First-principles data

K₃GdF₆ (potassium gadolinium fluoride) [#14]
functional: B3LYP
theoretical energy gap: 8.32 eV